Ge2Sn3C3 (space group Pm), -0.75% uniaxial strain along [100] by LDA => density of states within about 0.2 eV of the Fermi level 0.049 states/eV per atom
VS₂H (space group R3m, #160), +2% strain applied along the [11̄00] axis by B1WC => theoretical band gap 1.82 eV
TaMoCo₅Pt (space group Amm2, #38) by PBEsol => lattice constant a 4.137 Å, lattice constant b 5.254 Å, lattice constant c 8.865 Å, density 13.21 g/cm³, mean distance to the nearest neighbour 2.490 Å
AgAl₃ (space group P6₃/mmc, #194) by SCAN (remark: doubtful: it includes the strain energy of another functional's geometry) => formation energy 0.12 eV per atom